DFT results

Formula & Symmetry & System & Functional & Remark & Initial-state contribution to the B 1s core-level shift relative to the perfect crystal [eV] \\
\hline
h-BN & P6₃/mmc, hexagonal & pair made of antisite B on the N sublattice and H at an interstitial site, at the measured lattice, charge +1, atom: B with 1 H at 1.29 Å, 2 N at 1.40 Å and 1 B at 1.84 Å, bonded to the defect's own B & r²SCAN ΔSCF & such values missed their lab check, which had only other elements & 2.09 \\